First-principles data

KAgC2 (P42/mmc) was studied in DD-PBE0, where its computed band gap equals 4.03 eV.